crystal	symmetry	theory	result
Ni5S8	#12	PBEsol	calculated band gap E_g 0.00 eV
VMo2	#12	PBEsol+DMFT	largest lasting magnetic moment of any d shell in the paramagnetic regime 0.168 Bohr magnetons; largest instantaneous d-shell magnetic moment 1.835 Bohr magnetons; quasiparticle mass renormalisation 1.159